| formula | symmetry | functional | result |
|---|---|---|---|
| C$_{8}$H$_{9}$NO$_{2}$S | P$\bar{1}$ | r²SCAN+rVV10 | S quadrupolar coupling constant C$_{Q}$ (absolute value) 38.8 MHz; S NQR frequency ν$_{NQR}$ (highest line) 21.3 MHz |
| CsF$_{6}$FeSr | Imma | r²SCAN+U shifted to the HSE06 gap | direct absorption edge (α = 1 μm⁻¹) 5.70 eV; calculated absorption threshold measured from the band-gap energy 0.83 eV; direct absorption edge (α = 10 μm⁻¹) 6.28 eV; 589 nm absorption coefficient due to k-conserving transitions 0.00 per μm; ideal PCE at 0.5 μm absorber thickness (direct transitions only) 0.0 % |
| NaHgAlCl6 (sodium mercury aluminum chloride) | No. 5 | r²SCAN+rVV10 | conduction-band effective mass along the [101] axis 0.34 m₀; electron effective mass at 7° from [10$\bar{1}$] 1.3 m₀; effective mass of electrons along the crystallographic b axis 1.4 m₀ |
| Ag$_{2}$Mo$_{2}$O$_{7}$ (silver dimolybdate) | P$\bar{1}$ | r²SCAN | electron occupation of the 4d subshell per silver atom 9.8; band center ε_4d − E$_{VBM}$ of occupied Ag states -1.93 eV; electron occupation of the 4d subshell per molybdenum atom 3.4; band center ε_4d − E$_{VBM}$ of occupied Mo states -5.13 eV; electron occupation of the 2p subshell per oxygen atom 4.8; band center ε_2p − E$_{VBM}$ of occupied O states -3.65 eV |
| AlCaSn | P6$_{3}$/mmc | r²SCAN | plasma frequency 1.82 eV; Fermi velocity v$_{F}$ (rms) 5.49 ×10⁵ m/s; interconnect figure of merit ρλ 85.4 ×10⁻¹⁶ Ω m²; lowest Drude plasma frequency 1.44 eV; ω$_{p}$,max 1.98 eV; ρ$_{0λ}$ along the best axis 70.9 ×10⁻¹⁶ Ω m² |
| AgS$_{3}$SbSr | P2$_{1}$/m | r²SCAN | conduction-band effective mass 0.39 m₀ |
| Li2SrCoO4 | I-42m | r²SCAN+U | zz component of the O electric-field-gradient tensor in its principal axis system 3.80 ×10²¹ V/m²; EFG asymmetry parameter η at the O site 0.05; O quadrupolar coupling constant C$_{Q}$ (absolute value) 2.35 MHz; O NQR frequency ν$_{NQR}$ (highest line) 0.706 MHz |
| CrCs$_{2}$NiS$_{4}$ | Fddd | r²SCAN+rVV10 | net magnetization 0.00 μB per atom |
| Au$_{9}$BaSr$_{2}$ | R$\bar{3}$m | r²SCAN | plasma frequency 3.78 eV; Fermi velocity v$_{F}$ (rms) 5.23 ×10⁵ m/s; interconnect figure of merit ρλ 20.6 ×10⁻¹⁶ Ω m²; lowest Drude plasma frequency 3.65 eV; ω$_{p}$,max 4.01 eV; ρ$_{0λ}$ along the best axis 19.8 ×10⁻¹⁶ Ω m² |
| AlNSCl3 | No. 14 | r²SCAN+rVV10 shifted to the HSE06 gap | direct absorption edge (α = 1 μm⁻¹) 3.62 eV; calculated absorption threshold measured from the band-gap energy 0.05 eV; direct absorption edge (α = 10 μm⁻¹) 3.63 eV; 589 nm absorption coefficient due to k-conserving transitions 0.00 per μm; ideal PCE at 0.5 μm absorber thickness (direct transitions only) 0.8 % |
| O$_{8}$P$_{2}$RbV | P2$_{1}$/c | r²SCAN | elastic stiffness constant C$_{46}$ -3.3 GPa |
| NbSBr3 | C2/c | r²SCAN+rVV10 | density of states effective mass for electrons 6.7 m₀; CB effective density of states at 300 K 4.3e+20 cm^-3; energy offset of the second conduction band from the first 0.01 eV; hole mass 2.1 m₀; density-of-states mass m$_{d}$* for holes 2.0 m₀; N$_{V}$ (300 K) 7.1e+19 cm^-3 |